First-principles data

a BaCaIrGa(11-20) slab [#160] (4.3 Å thick layer) was studied in HSE (remark: doubtful: it includes the strain energy of another functional's geometry), where its surface formation energy equals 0.53 J/m^2.